Yb3GeO (111) (space group Pnma) | r2SCAN+rVV10 | surface energy σ 1.29 J m⁻²
intermetallic Rh7Ir2Au (space group P4/mmm) | r2SCAN | net spin moment 0.00 μ_B/atom
bismuth oxytelluride (Bi2O2Te) (space group I4/mmm) | r2SCAN | E_f -0.95 eV/atom
LuNiGaGe2 (space group Cmmm), interstitial H | r2SCAN | single-atom hydrogen binding energy in the host -0.29 eV | lattice volume expansion due to a single hydrogen interstitial 2.3 Å3 | difference in total cell magnetic moment (with minus without one interstitial H atom) 0.00 μ_B
PbAsO3Cl (space group R-3) | r2SCAN | electron band mass 0.52 mₑ
lanthanum nickel silicide LaNiSi (space group Pnma), non-spin-polarized | r2SCAN | mass density 6.73 g/cm3 | cohesive energy 5.09 eV/atom | density of states at the Fermi energy 0.591 per eV per atom
W2O5Cl2 (space group C2/m) | r2SCAN+D4 | net spin moment 0.00 μ_B/atom
ScAlCO (space group R-3m) | HSE06 | E_f -1.84 eV/atom
zinc beryllium sulfide ZnBeS2 (space group P-4m2), Li at the Be position (Li(Be)) | the study of a defect (r2SCAN, against HSE06's band edges, with one trapped carrier's self-interaction removed) | defect formation energy E_f (E_F at midgap, most favorable chemical potentials) -0.50 eV
B-decorated Σ11(113) boundary in Pd | PBE | interfacial energy of the grain boundary 0.120 J m⁻² | embrittling potency -0.212 eV per solute | E_seg (weakest-bound solute) -0.463 eV | GB expansion 0.260 Å
LaNiBC (111) (space group P4/nmm), non-spin-polarized | r2SCAN | work function φ 3.27 eV
niobium-doped WS2 with a dopant concentration of 10^19.6 cm⁻³, grown at 1050 °C and anion share 0.6 | Our DFT code (r2SCAN) | common logarithm of the number of holes per cubic centimeter 19.17 | acceptor level E_A 0.110 eV | chemical-potential supersaturation -0.722 eV
diamond (C), doped with 10^18.4 cm⁻³ B, grown at 1700 °C | VASP (PBEsol) (remark: an upper limit) | base-10 logarithm of the compensating charge per cubic centimeter 12
Cr3AlB4 (space group Pmmm) | r2SCAN | mass density 5.38 g/cm3 | cohesive energy 5.23 eV/atom | density of states at the Fermi energy 0.203 per eV per atom
B1 magnesium sulfide | HSE06 | calculated band gap 3.82 eV
cesium lutetium oxide CsLuO2 (space group P63/mmc) | r2SCAN+rVV10 | signed distance to the hull of all other phases (positive above) -18 meV atom⁻¹
actinium tin oxide Ac2Sn2O7 (space group Fd-3m) | r2SCAN | calculated E_g^dir 3.06 eV
rubidium yttrium zinc telluride RbYZnTe3 (space group Cmcm) | HSE06 | calculated band gap 2.11 eV
phosphorus-doped ZnTe with a dopant concentration of 10^17.9 cm⁻³, grown at 700 °C and anion share 0.3 | HSE (33% exact exchange) defect energies in mass action | common logarithm of the number of holes per cubic centimeter 17.78 | base-10 logarithm of the compensating charge per cubic centimeter 13.61
Ag3I2Cl (space group Cmcm) | r2SCAN+rVV10 | E_f -0.38 eV/atom
800 °C-grown Si_(1−x)Ge_x:B (x = 35%, B concentration 10^20 cm⁻³) | VASP (PBEsol with hybrid band edges) (remark: an upper limit) | base-10 logarithm of the compensating charge per cubic centimeter 12
42 nm of Si with 5×10²⁰ cm⁻³ P on 1×10¹⁷ cm⁻³ In, after 0.0018 s at 1250 °C with 0.6 times the interstitials | r2SCAN solubility by mass action in a pair-diffusion simulation | active surface doping concentration 31.4 10¹⁹ cm⁻³
gadolinium nickel germanide GdNiGe (space group Pnma) | r2SCAN | E_f -0.76 eV/atom
Lu2O2Te (space group P-3m1) | r2SCAN, with faces that a learned potential relaxed and DFT didn't | formation energy of a 5 nm nanoparticle from MLIP-relaxed slabs (no DFT relaxation) -2.967 eV/atom